First-principles data

Task: estimate the r²SCAN+rVV10 result for Li5Nd3C2 in P4/mmm.
Answer: decomposition energy ΔE_d (compound minus competing phases) 36 meV per atom and density of states at the Fermi level 0.62 per eV per atom

Q: What does DFT (r2SCAN) give for MgPd2Ag in I4/mmm, #139?
A: The decomposition energy ΔE_d (compound minus competing phases) is 0 meV per atom.